Task: estimate the DFT-r2SCAN result for zinc silicate phase IV(010) (terminated by O over Zn).
Answer: E_surf 1.14 J/m2